{"compound": "cinnabar-type HgSe", "space_group": "P3221", "system": "(11-20) surface", "method": "r²SCAN", "specific surface energy [J/m^2]": 0.18}
{"compound": "Ca4Te3S", "space_group": "R3m", "system": "(11-20) surface", "method": "r²SCAN", "specific surface energy [J/m^2]": 0.36}
{"compound": "(001) SnPb3 surface", "space_group": "P-4m2", "method": "r²SCAN", "specific surface energy [J/m^2]": 0.33}
{"compound": "YNi5", "space_group": "P6/mmm", "system": "(21-30) surface", "method": "r²SCAN", "specific surface energy [J/m^2]": 2.20}
{"compound": "(100) PtNiLa2O6 surface", "space_group": "P2_1/c", "method": "r²SCAN", "specific surface energy [J/m^2]": 1.45}
{"compound": "(111) L12 CuNi3 surface", "method": "r²SCAN", "specific surface energy [J/m^2]": 1.98}
{"compound": "(310) In3AsS3 surface", "space_group": "Cm", "method": "r2SCAN+rVV10", "specific surface energy [J/m^2]": 0.60}
{"compound": "(10-10) Ca4SiO6 surface", "space_group": "R-3c", "method": "r²SCAN", "specific surface energy [J/m^2]": 1.07}
{"compound": "(111) Bi3Ba5O11 surface", "space_group": "Amm2", "method": "r2SCAN+rVV10", "remark": "perhaps lowered by a distortion", "specific surface energy [J/m^2]": 0.56}
{"compound": "CdZnTeS", "space_group": "R3m", "system": "(01-15) surface", "method": "r²SCAN", "remark": "may be polar", "specific surface energy [J/m^2]": 0.52}
{"compound": "(101) CoWB surface", "space_group": "Pnma", "system": "nonmagnetic calculation", "method": "r²SCAN", "specific surface energy [J/m^2]": 3.98}
{"compound": "(110) Cu3PSe3S surface", "space_group": "Cm", "method": "r²SCAN", "remark": "may be polar", "specific surface energy [J/m^2]": 0.43}
{"compound": "(001) AgAsO2 surface", "space_group": "Pbca", "method": "r²SCAN", "specific surface energy [J/m^2]": 0.03}
{"compound": "(001) Ca2OSe surface", "space_group": "Pmmn", "method": "r²SCAN", "specific surface energy [J/m^2]": 0.46}
{"compound": "(110) A15 GaMo3 surface", "method": "r²SCAN", "specific surface energy [J/m^2]": 2.86}
{"compound": "(001) InZn2AgS4 surface", "space_group": "I-42m", "method": "r²SCAN", "specific surface energy [J/m^2]": 0.63}